DFT-r2SCAN run on Sc2RhO5 (Cmcm) finished: calculated energy band gap = 0.1 eV
DFT-r2SCAN run on Nb12CrMn3 (Fm-3) finished: magnetic moment per atom = 0.5 μB/atom